Calculated properties

compound, case, functional, remark, result
gaseous GaMe2(CH2SiMe3), name: dimethyl(trimethylsilylmethyl)gallium, G0W0@ωB97X-D3(BJ)//ωB97X-D3(BJ), -, "ionisation energy of occupied level 1, counted from the highest, degenerate levels grouped 9.3 eV"
gaseous AsMe2(NCO), name: (isocyanato)dimethylarsine, G0W0@ωB97X-D3(BJ)//ωB97X-D3(BJ), -, "ionisation energy of occupied level 1, counted from the highest, degenerate levels grouped 9.3 eV; ionisation energy of occupied level 2, counted from the highest, degenerate levels grouped 10.5 eV; ionisation energy of occupied level 3, counted from the highest, degenerate levels grouped 11.8 eV; ionisation energy of occupied level 4, counted from the highest, degenerate levels grouped 12.3 eV; ionisation energy of occupied level 5, counted from the highest, degenerate levels grouped 14.1 eV; ionisation energy of occupied level 6, counted from the highest, degenerate levels grouped 14.5 eV"
gaseous TiCl2Br2, name: dibromodichlorotitanium, G0W0@ωB97X-D3(BJ)//ωB97X-D3(BJ), not checked against measurements, "ionisation energy of occupied level 1, counted from the highest, degenerate levels grouped 11.1 eV; ionisation energy of occupied level 2, counted from the highest, degenerate levels grouped 11.4 eV; ionisation energy of occupied level 3, counted from the highest, degenerate levels grouped 12.1 eV; ionisation energy of occupied level 4, counted from the highest, degenerate levels grouped 12.4 eV; ionisation energy of occupied level 5, counted from the highest, degenerate levels grouped 12.6 eV; ionisation energy of occupied level 6, counted from the highest, degenerate levels grouped 12.8 eV"
gaseous FeCpH(CO), name: carbonyl(cyclopentadienyl)hydridoiron, G0W0@ωB97X-D3(BJ)//ωB97X-D3(BJ), not checked against measurements, "ionisation energy of occupied level 1, counted from the highest, degenerate levels grouped 8.0 eV; ionisation energy of occupied level 2, counted from the highest, degenerate levels grouped 8.0 eV; ionisation energy of occupied level 3, counted from the highest, degenerate levels grouped 8.2 eV; ionisation energy of occupied level 4, counted from the highest, degenerate levels grouped 9.3 eV; ionisation energy of occupied level 5, counted from the highest, degenerate levels grouped 9.3 eV; ionisation energy of occupied level 6, counted from the highest, degenerate levels grouped 9.5 eV"